Simulation summary

Ba2MgPd4Sb3 (space group P-4m2, no. 115), neutral missing Pd atom (site 1 of 3), calculated in a cell of 40 atoms by vdW-DF2 -> electronic density of states near the Fermi level (within about 0.4 eV) 0.489 states/eV per atom
Ta2NbSbO10 (space group Pm) by PBEsol (remark: doubtful) -> orientationally averaged effective hole mass (harmonic average) 4.474 m0
MnAl (space group Pmma, no. 51), (100) surface plane, slab thickness = 21.3 Å by PBEsol+DMFT -> largest lasting magnetic moment of any d shell in the paramagnetic regime 2.835 μB, max. instantaneous d moment 3.163 μB
Rh2Ge, (100) film, about 11 Å thick, with Co for the outermost Rh by HSEsol -> net magnetic moment μ 0.31 Bohr magnetons per atom
Ga2SiGeO6 (space group P31m, no. 157) by LDA (remark: doubtful) -> orientationally averaged effective hole mass (harmonic average) 1.036 m0
Li2CaAg2P2 (space group R-3m, no. 166), (10-11) surface plane, slab thickness = 10.9 Å by r²SCAN -> specific surface energy 1.00 J/m^2
Ni3GeSi2 (space group P2_1/m, no. 11), (100) surface plane, slab thickness = 11.4 Å by PBEsol -> electronic density of states near the Fermi level (within about 0.2 eV) 0.361 states/eV per atom
CoPt4Ni3Si8 (space group Pm), Au substituting for Pt (site 1 of 4), 1 in 8 by PBEsol -> substitution energy E_sub 1.76 eV
VMo2 (space group I4/mmm, no. 139), (001) surface plane, slab thickness = 4.6 Å by r²SCAN -> E_vac − E_F 3.92 eV
Ca5PdAu4 (space group P4/mmm, no. 123), (110) surface plane, slab thickness = 10.0 Å by vdW-DF3-opt1 (remark: doubtful: it includes the strain energy of another functional's geometry) -> specific surface energy 0.81 J/m^2
In2Sn (space group C2/m, no. 12), (110) surface plane, slab thickness = 8.4 Å by MS-B86bl -> electronic density of states near the Fermi level (within about 0.2 eV) 0.422 states/eV per atom
TaMo3S7Se (space group P3m1), neutral Se vacancy, 48-atom cell by r2SCAN+rVV10 -> electronic density of states near the Fermi level (within about 0.4 eV) 0.224 states/eV per atom